## trigonal PtCuSn<sub>2</sub>(10-10) surface (No. 164), 14.2 Å film
PET-OMAD-S (machine-learned potential) results
surface energy per unit area: 0.9 J m-2